Relaxed structures from a DFT study of Si on C's site at the threading edge (a-type) dislocation in SiC (P63mc)

They can include metastable forms and reference structures, such as a clean host or a free molecule. Learned potentials proposed many of the starting structures, and made any amorphous part.

The defect in the perfect supercell (C239Si241), relaxed in r2SCAN:
480
Lattice="15.3883 -15.992 0 15.3883 15.992 0 0 0 10.0766" pbc="T T T"
Si 13.848 -7.99 -0.001
Si 16.928 -7.99 -0.001
Si 12.311 -5.327 -0.001
Si 15.388 -5.327 -0.001
Si 18.466 -5.327 -0.001
Si 4.623 2.67 0.001
Si 26.154 2.669 0.001
Si 15.388 10.652 0
C 13.806 -13.253 1.885
C 16.97 -13.253 1.886
C 12.29 -10.626 1.885
C 15.388 -10.641 1.888
C 18.486 -10.626 1.885
C 7.694 -7.997 1.887
C 10.765 -7.983 1.887
C 13.847 -7.985 1.888
C 16.929 -7.985 1.888
C 20.011 -7.983 1.887
C 6.161 -5.338 1.887
C 9.234 -5.327 1.887
C 12.31 -5.325 1.888
C 15.388 -5.325 1.888
C 18.466 -5.325 1.888
C 21.543 -5.327 1.887
C 24.616 -5.337 1.887
C 4.632 -2.675 1.887
C 7.703 -2.666 1.887
C 10.776 -2.664 1.887
C 13.851 -2.663 1.887
C 16.926 -2.663 1.887
C 20.001 -2.664 1.888
C 23.074 -2.666 1.887
C 26.145 -2.675 1.887
Si 0.001 0 1.866
C 3.163 0.001 1.885
C 6.195 0.001 1.885
C 9.248 0.001 1.887
C 12.316 0 1.887
C 15.388 0 1.887
C 18.461 0 1.887
C 21.529 0.001 1.887
C 24.582 0.001 1.885
C 27.614 0.001 1.885
C 4.626 2.671 1.89
C 7.701 2.667 1.887
C 10.775 2.665 1.887
C 13.851 2.664 1.887
C 16.926 2.664 1.887
C 20.002 2.664 1.887
C 23.076 2.666 1.887
C 26.151 2.671 1.889
C 6.161 5.335 1.887
C 9.234 5.327 1.887
C 12.311 5.326 1.886
C 15.388 5.326 1.886
C 18.466 5.326 1.886
C 21.543 5.326 1.886
C 24.616 5.335 1.887
C 7.694 7.995 1.887
C 10.766 7.982 1.886
C 13.849 7.987 1.886
C 16.928 7.986 1.886
C 20.011 7.982 1.886
C 12.293 10.625 1.884
C 15.389 10.648 1.889
C 18.484 10.625 1.885
C 13.808 13.252 1.885
C 16.969 13.252 1.885
Si 13.822 -11.498 2.514
Si 16.954 -11.498 2.514
Si 9.232 -8.881 2.518
Si 12.302 -8.862 2.519
Si 15.388 -8.868 2.519
Si 18.475 -8.863 2.519
Si 21.545 -8.881 2.518
Si 7.699 -6.221 2.518
Si 10.77 -6.211 2.519
Si 13.849 -6.211 2.519
Si 16.927 -6.211 2.519
Si 20.006 -6.211 2.519
Si 23.078 -6.221 2.518
Si 6.168 -3.561 2.517
Si 9.238 -3.553 2.518
Si 12.313 -3.551 2.519
Si 18.464 -3.551 2.519
Si 21.539 -3.553 2.519
Si 24.609 -3.561 2.518
Si 15.388 -3.55 2.519
Si 4.675 -0.891 2.514
Si 7.717 -0.889 2.518
Si 10.78 -0.888 2.518
Si 13.852 -0.887 2.518
Si 16.925 -0.887 2.518
Si 19.997 -0.888 2.518
Si 23.061 -0.889 2.518
Si 26.102 -0.891 2.514
Si 3.089 1.783 2.524
Si 6.166 1.778 2.518
Si 9.239 1.777 2.518
Si 12.313 1.776 2.518
Si 15.388 1.776 2.518
Si 18.464 1.776 2.518
Si 21.538 1.777 2.518
Si 24.611 1.778 2.518
Si 27.688 1.784 2.524
Si 7.697 4.442 2.518
Si 10.773 4.44 2.518
Si 13.85 4.439 2.518
Si 16.927 4.439 2.518
Si 20.004 4.44 2.518
Si 23.08 4.442 2.518
Si 4.623 4.451 2.518
Si 26.154 4.451 2.518
Si 9.23 7.101 2.518
Si 12.309 7.101 2.518
Si 15.389 7.101 2.517
Si 18.468 7.101 2.518
Si 21.547 7.1 2.518
Si 10.76 9.753 2.518
Si 13.846 9.761 2.517
Si 16.931 9.761 2.517
Si 20.017 9.753 2.518
Si 12.281 12.388 2.514
Si 15.389 12.424 2.524
Si 18.497 12.388 2.514
Si 15.388 -13.968 2.596
Si 1.753 -1.013 2.596
Si 29.024 -1.013 2.596
C 13.843 -11.529 4.409
C 16.933 -11.529 4.409
C 9.234 -8.883 4.413
C 12.307 -8.873 4.414
C 15.388 -8.873 4.413
C 18.469 -8.874 4.414
C 21.543 -8.883 4.413
C 7.698 -6.221 4.413
C 10.772 -6.214 4.413
C 13.849 -6.213 4.413
C 16.927 -6.213 4.414
C 20.004 -6.214 4.413
C 23.079 -6.221 4.413
C 6.165 -3.559 4.412
C 9.237 -3.553 4.413
C 12.312 -3.551 4.413
C 15.388 -3.551 4.413
C 18.464 -3.551 4.413
C 21.539 -3.553 4.413
C 24.613 -3.559 4.413
C 4.638 -0.893 4.409
C 7.705 -0.89 4.413
C 10.777 -0.888 4.413
C 13.851 -0.888 4.413
C 16.926 -0.888 4.413
C 20 -0.888 4.413
C 23.072 -0.89 4.413
C 26.14 -0.893 4.409
C 3.078 1.777 4.418
C 6.159 1.776 4.413
C 9.236 1.776 4.413
C 12.312 1.776 4.413
C 15.388 1.776 4.412
C 18.465 1.776 4.413
C 21.541 1.776 4.413
C 24.617 1.776 4.413
C 27.699 1.777 4.418
C 4.618 4.446 4.413
C 7.695 4.442 4.412
C 10.772 4.441 4.412
C 13.85 4.44 4.412
C 16.927 4.44 4.412
C 20.005 4.441 4.412
C 23.082 4.441 4.412
C 26.159 4.446 4.413
C 9.23 7.104 4.412
C 12.31 7.104 4.412
C 15.389 7.104 4.412
C 18.468 7.104 4.412
C 21.547 7.103 4.412
C 10.765 9.764 4.413
C 13.848 9.768 4.413
C 16.93 9.768 4.413
C 20.012 9.763 4.413
C 12.297 12.422 4.409
C 15.389 12.437 4.418
C 18.481 12.421 4.409
C 15.388 -14.164 4.466
C 1.583 -0.915 4.466
C 29.194 -0.914 4.466
Si 13.838 -13.299 5.05
Si 16.939 -13.3 5.05
Si 12.305 -10.649 5.039
Si 15.388 -10.649 5.035
Si 18.471 -10.649 5.039
Si 7.695 -7.997 5.037
Si 10.77 -7.99 5.038
Si 13.848 -7.988 5.038
Si 16.928 -7.989 5.038
Si 20.007 -7.99 5.038
Si 6.16 -5.335 5.037
Si 9.235 -5.329 5.037
Si 12.311 -5.327 5.037
Si 15.388 -5.326 5.038
Si 18.466 -5.327 5.037
Si 21.542 -5.329 5.037
Si 24.617 -5.335 5.037
Si 4.627 -2.672 5.035
Si 7.7 -2.666 5.037
Si 10.775 -2.664 5.037
Si 13.85 -2.663 5.037
Si 16.926 -2.663 5.037
Si 20.002 -2.664 5.037
Si 23.077 -2.666 5.037
Si 26.151 -2.671 5.035
Si 0 0 5.007
Si 3.107 -0.003 5.05
Si 6.168 -0.001 5.038
Si 9.24 0 5.037
Si 12.313 0 5.037
Si 15.388 0 5.037
Si 18.463 0 5.037
Si 21.537 0 5.037
Si 24.609 0 5.038
Si 27.67 -0.003 5.049
Si 4.62 2.668 5.037
Si 7.697 2.665 5.037
Si 10.774 2.665 5.037
Si 13.85 2.664 5.037
Si 16.927 2.664 5.037
Si 20.003 2.665 5.037
Si 23.08 2.665 5.037
Si 26.156 2.668 5.037
Si 6.157 5.332 5.037
Si 9.233 5.328 5.037
Si 12.311 5.328 5.036
Si 15.389 5.328 5.036
Si 18.466 5.328 5.036
Si 21.544 5.328 5.037
Si 24.619 5.332 5.037
Si 7.693 7.995 5.037
Si 10.769 7.99 5.037
Si 13.849 7.991 5.036
Si 16.928 7.991 5.036
Si 20.008 7.989 5.037
Si 12.304 10.649 5.038
Si 18.473 10.649 5.038
Si 15.389 10.655 5.036
Si 13.833 13.302 5.049
Si 16.945 13.302 5.049
C 13.839 -13.305 6.922
C 16.938 -13.305 6.923
C 12.306 -10.653 6.927
C 15.388 -10.654 6.925
C 18.471 -10.653 6.927
C 7.694 -7.996 6.925
C 10.77 -7.991 6.926
C 13.849 -7.991 6.926
C 16.928 -7.991 6.926
C 20.007 -7.991 6.926
C 6.158 -5.333 6.925
C 9.234 -5.329 6.926
C 12.311 -5.328 6.926
C 15.388 -5.328 6.926
C 18.466 -5.328 6.926
C 21.543 -5.329 6.926
C 24.619 -5.333 6.926
C 4.622 -2.669 6.924
C 7.698 -2.666 6.926
C 10.774 -2.665 6.926
C 13.85 -2.664 6.926
C 16.927 -2.664 6.926
C 20.003 -2.665 6.926
C 23.079 -2.666 6.926
C 26.155 -2.669 6.925
C 0 0 6.909
C 3.102 -0.001 6.922
C 6.165 0 6.926
C 9.238 0 6.925
C 12.313 0 6.925
C 15.388 0 6.925
C 18.464 0 6.925
C 21.538 0 6.925
C 24.613 0 6.926
C 27.675 -0.001 6.922
C 4.622 2.669 6.926
C 7.697 2.666 6.925
C 10.774 2.665 6.925
C 13.85 2.664 6.925
C 16.927 2.664 6.925
C 20.003 2.664 6.925
C 23.079 2.666 6.925
C 26.155 2.669 6.926
C 6.158 5.333 6.925
C 9.234 5.329 6.925
C 12.311 5.328 6.925
C 15.388 5.328 6.925
C 18.466 5.328 6.925
C 21.543 5.329 6.925
C 24.619 5.333 6.925
C 7.694 7.996 6.925
C 10.77 7.991 6.925
C 13.849 7.991 6.925
C 16.928 7.991 6.925
C 20.007 7.991 6.925
C 12.307 10.652 6.926
C 15.389 10.654 6.925
C 18.47 10.652 6.926
C 13.837 13.306 6.922
C 16.941 13.306 6.922
Si 1.567 0.905 7.511
Si 29.21 0.905 7.511
Si 15.389 14.182 7.511
Si 12.301 -12.428 7.561
Si 15.388 -12.431 7.554
Si 18.476 -12.428 7.561
Si 10.767 -9.767 7.557
Si 13.848 -9.767 7.557
Si 16.929 -9.767 7.557
Si 20.009 -9.767 7.557
Si 9.231 -7.105 7.557
Si 12.309 -7.104 7.557
Si 15.388 -7.104 7.557
Si 18.467 -7.104 7.557
Si 21.545 -7.105 7.557
Si 4.619 -4.446 7.556
Si 7.695 -4.442 7.557
Si 10.772 -4.441 7.557
Si 13.85 -4.44 7.557
Si 16.927 -4.44 7.557
Si 20.005 -4.441 7.557
Si 23.082 -4.442 7.557
Si 26.158 -4.446 7.556
Si 3.083 -1.78 7.554
Si 6.16 -1.777 7.556
Si 9.236 -1.776 7.557
Si 12.312 -1.776 7.557
Si 15.388 -1.776 7.557
Si 18.465 -1.776 7.557
Si 21.541 -1.777 7.557
Si 24.617 -1.777 7.556
Si 27.694 -1.78 7.554
Si 4.63 0.893 7.561
Si 7.702 0.889 7.556
Si 10.776 0.888 7.556
Si 13.851 0.888 7.556
Si 16.926 0.888 7.556
Si 20.001 0.888 7.557
Si 23.075 0.889 7.556
Si 26.147 0.892 7.56
Si 6.16 3.556 7.557
Si 9.236 3.553 7.556
Si 12.312 3.552 7.556
Si 15.388 3.552 7.556
Si 18.465 3.552 7.556
Si 21.541 3.553 7.556
Si 24.617 3.556 7.557
Si 7.696 6.22 7.556
Si 10.772 6.215 7.556
Si 13.85 6.215 7.556
Si 16.927 6.215 7.556
Si 20.005 6.215 7.556
Si 23.081 6.219 7.556
Si 9.233 8.882 7.556
Si 12.309 8.876 7.556
Si 15.389 8.878 7.556
Si 18.468 8.876 7.556
Si 21.544 8.882 7.556
Si 13.847 11.535 7.56
Si 16.931 11.535 7.56
C 10.765 -9.765 9.45
C 20.011 -9.765 9.45
C 3.082 -1.78 9.45
C 27.695 -1.78 9.45
C 1.581 0.913 9.384
C 7.704 0.89 9.449
C 23.073 0.89 9.449
C 29.196 0.913 9.384
C 12.309 8.874 9.449
C 18.468 8.874 9.449
C 15.389 14.166 9.383
C 12.301 -12.427 9.453
C 15.388 -12.432 9.45
C 18.476 -12.426 9.454
C 13.847 -9.767 9.452
C 16.929 -9.767 9.452
C 9.23 -7.104 9.451
C 12.309 -7.104 9.452
C 15.388 -7.104 9.452
C 18.468 -7.104 9.452
C 21.547 -7.104 9.451
C 4.618 -4.447 9.451
C 7.695 -4.442 9.451
C 10.772 -4.44 9.451
C 13.849 -4.44 9.452
C 16.927 -4.44 9.452
C 20.005 -4.44 9.451
C 23.082 -4.442 9.451
C 26.159 -4.447 9.451
C 6.16 -1.777 9.451
C 9.236 -1.776 9.451
C 12.312 -1.776 9.451
C 15.388 -1.776 9.451
C 18.465 -1.776 9.451
C 21.541 -1.776 9.451
C 24.617 -1.777 9.451
C 4.631 0.892 9.453
C 10.777 0.889 9.45
C 13.851 0.888 9.451
C 16.926 0.888 9.451
C 20 0.888 9.45
C 26.146 0.892 9.453
C 6.161 3.557 9.452
C 9.236 3.553 9.45
C 12.312 3.552 9.45
C 15.388 3.551 9.45
C 18.464 3.551 9.45
C 21.54 3.553 9.45
C 24.616 3.557 9.451
C 7.697 6.22 9.451
C 10.772 6.214 9.45
C 13.85 6.214 9.45
C 16.927 6.214 9.45
C 20.004 6.214 9.45
C 23.08 6.22 9.451
C 9.234 8.882 9.451
C 15.388 8.877 9.451
C 21.543 8.882 9.451
C 13.845 11.535 9.453
C 16.931 11.535 9.453
Si 0.001 0 9.795
Si 13.844 -13.314 10.068
Si 16.933 -13.315 10.068
Si 15.389 -10.652 10.075
Si 12.303 -10.649 10.075
Si 18.474 -10.649 10.075
Si 7.693 -7.996 10.075
Si 10.768 -7.99 10.075
Si 20.008 -7.989 10.075
Si 6.157 -5.334 10.075
Si 9.233 -5.329 10.075
Si 21.544 -5.328 10.075
Si 24.619 -5.334 10.075
Si 4.623 -2.669 10.075
Si 7.698 -2.665 10.075
Si 10.774 -2.664 10.075
Si 13.85 -2.664 10.075
Si 16.927 -2.664 10.075
Si 20.003 -2.664 10.075
Si 23.079 -2.666 10.075
Si 26.154 -2.67 10.075
Si 3.091 0 10.067
Si 6.169 0.001 10.074
Si 9.24 0.001 10.075
Si 12.314 0 10.075
Si 15.388 0 10.075
Si 18.463 0 10.075
Si 21.537 0 10.075
Si 24.608 0.001 10.074
Si 27.687 0 10.067
Si 7.699 2.666 10.075
Si 10.775 2.664 10.075
Si 13.85 2.664 10.075
Si 16.926 2.664 10.075
Si 20.002 2.664 10.075
Si 23.078 2.666 10.075
Si 6.159 5.334 10.075
Si 9.234 5.329 10.075
Si 12.311 5.327 10.074
Si 15.388 5.327 10.074
Si 18.465 5.327 10.074
Si 21.542 5.328 10.075
Si 24.618 5.334 10.075
Si 7.695 7.996 10.075
Si 10.77 7.989 10.074
Si 13.849 7.989 10.074
Si 16.928 7.989 10.074
Si 20.007 7.989 10.074
Si 12.305 10.648 10.074
Si 18.471 10.648 10.074
Si 13.843 13.315 10.067
Si 16.934 13.315 10.067

The defect in the perfect supercell (C239Si241, charge +1, net moment 1 μB), relaxed in r2SCAN:
480
Lattice="15.3883 -15.992 0 15.3883 15.992 0 0 0 10.0766" pbc="T T T"
Si 4.629 2.668 -0.001
Si 26.148 2.668 0
Si 15.388 10.657 0.001
C 13.813 -13.288 1.881
C 16.963 -13.287 1.881
C 15.388 -10.654 1.885
C 12.292 -10.643 1.883
C 18.484 -10.643 1.883
C 7.694 -7.997 1.887
C 10.767 -7.99 1.886
C 13.847 -7.992 1.886
C 16.929 -7.992 1.886
C 20.009 -7.991 1.886
C 6.162 -5.335 1.887
C 9.236 -5.33 1.887
C 12.312 -5.33 1.887
C 15.388 -5.33 1.887
C 18.465 -5.33 1.887
C 21.541 -5.331 1.887
C 24.614 -5.336 1.887
C 4.636 -2.671 1.887
C 7.706 -2.666 1.887
C 10.778 -2.665 1.887
C 13.851 -2.665 1.887
C 16.925 -2.665 1.887
C 19.998 -2.665 1.887
C 23.07 -2.667 1.887
C 26.141 -2.671 1.887
C 3.174 0.003 1.884
C 6.201 0.002 1.884
C 9.252 0.001 1.886
C 12.318 0.001 1.886
C 15.388 0 1.886
C 18.459 0.001 1.886
C 21.524 0.001 1.886
C 24.575 0.002 1.885
C 27.602 0.003 1.885
C 4.631 2.67 1.889
C 7.705 2.668 1.886
C 10.778 2.666 1.886
C 13.851 2.666 1.886
C 16.925 2.666 1.886
C 19.999 2.666 1.886
C 23.071 2.668 1.887
C 26.145 2.67 1.889
C 6.162 5.334 1.887
C 9.236 5.329 1.886
C 12.313 5.33 1.886
C 15.388 5.33 1.887
C 18.464 5.33 1.886
C 21.54 5.33 1.886
C 24.614 5.334 1.887
C 7.694 7.995 1.887
C 10.769 7.988 1.886
C 13.849 7.993 1.887
C 16.927 7.993 1.887
C 20.008 7.988 1.886
C 12.297 10.637 1.884
C 18.48 10.637 1.884
C 15.388 10.659 1.89
C 13.817 13.274 1.884
C 16.96 13.274 1.884
Si 15.388 15.967 1.852
Si 13.825 -11.5 2.518
Si 16.951 -11.5 2.518
Si 9.23 -8.882 2.518
Si 12.304 -8.868 2.519
Si 15.388 -8.87 2.518
Si 18.473 -8.868 2.519
Si 21.546 -8.882 2.518
Si 7.7 -6.222 2.518
Si 10.773 -6.215 2.519
Si 13.85 -6.214 2.518
Si 16.927 -6.214 2.518
Si 20.003 -6.215 2.519
Si 23.076 -6.222 2.519
Si 6.174 -3.561 2.518
Si 9.243 -3.555 2.518
Si 12.315 -3.553 2.518
Si 15.388 -3.552 2.518
Si 18.462 -3.553 2.518
Si 21.534 -3.555 2.518
Si 24.602 -3.561 2.518
Si 4.69 -0.891 2.515
Si 7.725 -0.89 2.519
Si 10.785 -0.888 2.518
Si 13.853 -0.888 2.518
Si 16.923 -0.888 2.518
Si 19.992 -0.889 2.518
Si 23.051 -0.89 2.519
Si 26.086 -0.891 2.516
Si 3.107 1.781 2.528
Si 6.175 1.778 2.518
Si 9.244 1.777 2.518
Si 12.316 1.777 2.518
Si 15.388 1.777 2.518
Si 18.461 1.777 2.518
Si 21.532 1.777 2.518
Si 24.601 1.778 2.519
Si 27.669 1.78 2.529
Si 4.63 4.449 2.519
Si 7.701 4.443 2.518
Si 10.776 4.442 2.518
Si 13.851 4.441 2.518
Si 16.926 4.441 2.518
Si 20.001 4.442 2.518
Si 23.075 4.443 2.518
Si 26.147 4.449 2.519
Si 9.231 7.103 2.518
Si 12.31 7.104 2.518
Si 15.389 7.104 2.518
Si 18.467 7.104 2.518
Si 21.545 7.103 2.518
Si 10.758 9.758 2.519
Si 13.846 9.765 2.519
Si 16.93 9.765 2.519
Si 20.018 9.758 2.519
Si 12.274 12.398 2.517
Si 15.388 12.431 2.529
Si 18.503 12.398 2.517
Si 15.388 -13.945 2.622
Si 1.782 -0.995 2.612
Si 28.994 -0.995 2.612
C 13.843 -11.537 4.408
C 16.933 -11.536 4.407
C 9.233 -8.884 4.413
C 12.308 -8.879 4.412
C 15.388 -8.88 4.412
C 18.468 -8.879 4.412
C 21.544 -8.884 4.413
C 7.698 -6.221 4.413
C 10.773 -6.218 4.412
C 13.85 -6.218 4.412
C 16.926 -6.218 4.412
C 20.003 -6.218 4.412
C 23.078 -6.221 4.413
C 6.166 -3.558 4.412
C 9.239 -3.555 4.412
C 12.314 -3.554 4.412
C 15.388 -3.554 4.412
C 18.463 -3.554 4.412
C 21.537 -3.555 4.413
C 24.61 -3.558 4.413
C 4.641 -0.892 4.409
C 7.709 -0.89 4.413
C 10.779 -0.889 4.412
C 13.852 -0.889 4.412
C 16.925 -0.889 4.412
C 19.997 -0.89 4.413
C 23.068 -0.89 4.413
C 26.135 -0.892 4.409
C 3.084 1.776 4.419
C 6.164 1.776 4.413
C 9.239 1.777 4.412
C 12.314 1.777 4.412
C 15.388 1.777 4.412
C 18.463 1.776 4.412
C 21.538 1.776 4.413
C 24.613 1.776 4.413
C 27.692 1.776 4.419
C 4.621 4.444 4.413
C 7.697 4.442 4.412
C 10.774 4.442 4.412
C 13.85 4.442 4.412
C 16.926 4.442 4.412
C 20.003 4.442 4.412
C 23.079 4.442 4.412
C 26.156 4.444 4.413
C 9.232 7.105 4.412
C 12.31 7.107 4.413
C 15.388 7.107 4.413
C 18.466 7.107 4.413
C 21.545 7.105 4.412
C 10.765 9.767 4.413
C 13.848 9.772 4.414
C 16.929 9.772 4.414
C 20.012 9.767 4.413
C 12.295 12.426 4.409
C 15.388 12.442 4.42
C 18.481 12.427 4.409
C 15.388 -14.171 4.461
C 1.587 -0.909 4.469
C 29.189 -0.909 4.469
Si 12.299 -10.651 5.039
Si 15.388 -10.652 5.037
Si 18.477 -10.651 5.039
Si 7.694 -7.997 5.037
Si 10.768 -7.992 5.037
Si 13.848 -7.991 5.037
Si 16.929 -7.991 5.037
Si 20.008 -7.992 5.037
Si 6.162 -5.335 5.037
Si 9.236 -5.33 5.037
Si 12.312 -5.329 5.037
Si 15.388 -5.329 5.037
Si 18.465 -5.329 5.037
Si 21.541 -5.33 5.037
Si 24.615 -5.335 5.038
Si 4.632 -2.671 5.036
Si 7.705 -2.667 5.037
Si 10.777 -2.665 5.037
Si 13.851 -2.665 5.037
Si 16.925 -2.665 5.037
Si 19.999 -2.665 5.037
Si 23.072 -2.667 5.038
Si 26.144 -2.671 5.037
Si 6.176 0 5.039
Si 9.245 0 5.037
Si 12.316 0 5.037
Si 15.388 0 5.037
Si 18.46 0 5.037
Si 21.532 0 5.038
Si 24.6 0 5.039
Si 4.631 2.669 5.039
Si 7.704 2.666 5.037
Si 10.777 2.665 5.037
Si 13.851 2.665 5.036
Si 16.925 2.665 5.036
Si 19.999 2.665 5.037
Si 23.073 2.666 5.037
Si 26.146 2.668 5.039
Si 6.162 5.333 5.037
Si 9.237 5.33 5.037
Si 12.313 5.329 5.037
Si 15.388 5.329 5.037
Si 18.464 5.329 5.037
Si 21.54 5.33 5.037
Si 24.614 5.333 5.037
Si 7.695 7.995 5.037
Si 10.77 7.991 5.037
Si 13.849 7.992 5.037
Si 16.927 7.992 5.037
Si 20.007 7.991 5.037
Si 12.303 10.65 5.039
Si 18.474 10.65 5.038
Si 15.388 10.655 5.038
Si 15.388 15.981 5.017
Si 13.824 -13.303 5.053
Si 16.952 -13.304 5.053
Si 3.118 -0.002 5.056
Si 27.659 -0.002 5.056
Si 13.83 13.299 5.052
Si 16.946 13.3 5.052
C 13.838 -13.309 6.921
C 16.938 -13.309 6.921
C 12.305 -10.656 6.926
C 15.388 -10.659 6.924
C 18.471 -10.656 6.926
C 7.694 -7.996 6.925
C 10.77 -7.994 6.925
C 13.849 -7.995 6.925
C 16.927 -7.995 6.925
C 20.006 -7.994 6.925
C 6.159 -5.332 6.925
C 9.235 -5.33 6.925
C 12.312 -5.33 6.925
C 15.388 -5.331 6.925
C 18.465 -5.331 6.925
C 21.541 -5.33 6.925
C 24.618 -5.332 6.926
C 4.625 -2.668 6.925
C 7.7 -2.666 6.925
C 10.776 -2.666 6.925
C 13.851 -2.666 6.925
C 16.926 -2.666 6.925
C 20.001 -2.666 6.925
C 23.076 -2.666 6.926
C 26.152 -2.668 6.925
C 0 0 6.91
C 3.106 -0.001 6.924
C 6.168 0 6.926
C 9.242 0 6.925
C 12.315 0 6.925
C 15.388 0 6.925
C 18.462 0 6.925
C 21.535 0 6.925
C 24.608 0 6.927
C 27.67 -0.002 6.925
C 4.625 2.668 6.926
C 7.701 2.666 6.925
C 10.776 2.666 6.925
C 13.851 2.665 6.925
C 16.926 2.665 6.925
C 20.001 2.666 6.925
C 23.076 2.666 6.925
C 26.151 2.668 6.927
C 6.16 5.332 6.925
C 9.235 5.33 6.925
C 12.312 5.33 6.925
C 15.388 5.33 6.925
C 18.465 5.33 6.925
C 21.541 5.33 6.925
C 24.617 5.332 6.925
C 7.694 7.996 6.925
C 10.77 7.993 6.925
C 13.849 7.994 6.925
C 16.927 7.994 6.925
C 20.006 7.993 6.925
C 12.306 10.656 6.926
C 15.388 10.658 6.927
C 18.471 10.656 6.926
C 13.835 13.309 6.923
C 16.942 13.309 6.923
Si 1.573 0.902 7.508
Si 29.203 0.902 7.508
Si 15.388 14.179 7.509
Si 12.295 -12.429 7.559
Si 15.388 -12.432 7.551
Si 18.482 -12.429 7.559
Si 10.764 -9.768 7.556
Si 13.846 -9.768 7.555
Si 16.93 -9.768 7.555
Si 20.012 -9.768 7.556
Si 9.231 -7.106 7.556
Si 12.309 -7.105 7.556
Si 15.388 -7.105 7.556
Si 18.467 -7.105 7.556
Si 21.545 -7.106 7.556
Si 4.622 -4.447 7.556
Si 7.698 -4.443 7.557
Si 10.774 -4.441 7.556
Si 13.85 -4.441 7.556
Si 16.926 -4.441 7.556
Si 20.003 -4.441 7.557
Si 23.078 -4.443 7.557
Si 26.154 -4.447 7.556
Si 3.089 -1.782 7.554
Si 6.166 -1.777 7.556
Si 9.24 -1.776 7.556
Si 12.314 -1.776 7.556
Si 15.388 -1.776 7.556
Si 18.462 -1.776 7.556
Si 21.536 -1.777 7.557
Si 24.611 -1.778 7.557
Si 27.687 -1.782 7.554
Si 4.638 0.893 7.561
Si 7.708 0.89 7.556
Si 10.779 0.889 7.556
Si 13.852 0.889 7.556
Si 16.925 0.889 7.556
Si 19.997 0.889 7.556
Si 23.069 0.89 7.556
Si 26.138 0.893 7.562
Si 6.166 3.557 7.557
Si 9.24 3.554 7.556
Si 12.314 3.553 7.556
Si 15.388 3.553 7.556
Si 18.463 3.554 7.556
Si 21.537 3.554 7.556
Si 24.61 3.557 7.557
Si 7.699 6.22 7.556
Si 10.774 6.217 7.556
Si 13.85 6.217 7.556
Si 16.926 6.217 7.556
Si 20.003 6.217 7.556
Si 23.078 6.22 7.556
Si 9.232 8.882 7.556
Si 12.308 8.877 7.556
Si 15.388 8.879 7.557
Si 18.468 8.878 7.556
Si 21.544 8.883 7.556
Si 13.845 11.535 7.56
Si 16.932 11.535 7.56
C 15.388 -12.437 9.447
C 10.765 -9.769 9.45
C 20.011 -9.769 9.45
C 3.085 -1.778 9.45
C 1.584 0.91 9.381
C 7.707 0.891 9.449
C 10.779 0.89 9.45
C 23.069 0.891 9.449
C 29.193 0.91 9.382
C 12.309 8.879 9.45
C 18.468 8.879 9.45
C 15.388 14.168 9.385
C 12.301 -12.432 9.453
C 18.476 -12.432 9.452
C 13.847 -9.772 9.45
C 16.929 -9.772 9.45
C 9.232 -7.106 9.451
C 12.31 -7.107 9.451
C 15.388 -7.107 9.451
C 18.467 -7.107 9.451
C 21.545 -7.106 9.451
C 4.62 -4.444 9.451
C 7.697 -4.442 9.451
C 10.774 -4.442 9.451
C 13.85 -4.442 9.451
C 16.927 -4.442 9.451
C 20.003 -4.442 9.451
C 23.08 -4.442 9.451
C 26.156 -4.445 9.451
C 6.163 -1.776 9.451
C 9.239 -1.776 9.451
C 12.314 -1.776 9.451
C 15.388 -1.776 9.451
C 18.463 -1.776 9.451
C 21.538 -1.776 9.451
C 24.613 -1.776 9.451
C 27.691 -1.778 9.45
C 4.634 0.891 9.453
C 13.852 0.889 9.45
C 16.925 0.889 9.45
C 19.997 0.89 9.45
C 26.142 0.891 9.454
C 6.163 3.556 9.451
C 9.239 3.555 9.45
C 12.314 3.554 9.45
C 15.388 3.554 9.45
C 18.463 3.555 9.45
C 21.538 3.555 9.45
C 24.613 3.556 9.452
C 7.698 6.22 9.451
C 10.774 6.218 9.45
C 13.85 6.219 9.45
C 16.926 6.219 9.451
C 20.003 6.218 9.45
C 23.079 6.22 9.451
C 9.233 8.883 9.451
C 15.388 8.883 9.452
C 21.544 8.883 9.451
C 13.845 11.541 9.454
C 16.932 11.541 9.454
Si 15.388 -15.987 9.776
Si 13.843 -13.318 10.055
Si 16.934 -13.318 10.055
Si 12.302 -10.652 10.071
Si 15.388 -10.654 10.07
Si 18.474 -10.652 10.07
Si 7.694 -7.996 10.075
Si 10.769 -7.992 10.074
Si 13.848 -7.992 10.073
Si 16.928 -7.992 10.073
Si 20.007 -7.992 10.074
Si 6.161 -5.333 10.074
Si 9.236 -5.33 10.075
Si 12.312 -5.329 10.074
Si 15.388 -5.328 10.074
Si 18.465 -5.329 10.075
Si 21.541 -5.33 10.075
Si 24.616 -5.334 10.075
Si 4.629 -2.67 10.074
Si 7.703 -2.666 10.075
Si 10.777 -2.665 10.075
Si 13.851 -2.664 10.075
Si 16.925 -2.664 10.075
Si 19.999 -2.665 10.075
Si 23.073 -2.666 10.075
Si 26.147 -2.67 10.074
Si 3.099 -0.002 10.063
Si 6.176 0.001 10.074
Si 9.245 0.001 10.074
Si 12.316 0.001 10.075
Si 15.388 0.001 10.075
Si 18.46 0.001 10.075
Si 21.531 0.001 10.075
Si 24.6 0.001 10.074
Si 27.677 -0.002 10.064
Si 7.704 2.667 10.074
Si 10.778 2.666 10.074
Si 13.851 2.665 10.074
Si 16.925 2.665 10.075
Si 19.999 2.666 10.075
Si 23.073 2.667 10.075
Si 6.162 5.333 10.074
Si 9.237 5.33 10.074
Si 12.312 5.33 10.075
Si 15.388 5.329 10.075
Si 18.464 5.33 10.075
Si 21.54 5.33 10.075
Si 24.615 5.333 10.075
Si 7.695 7.996 10.075
Si 10.77 7.992 10.074
Si 13.849 7.993 10.075
Si 16.928 7.993 10.075
Si 20.007 7.992 10.074
Si 12.303 10.651 10.073
Si 18.474 10.652 10.073
Si 13.838 13.32 10.064
Si 16.938 13.32 10.063
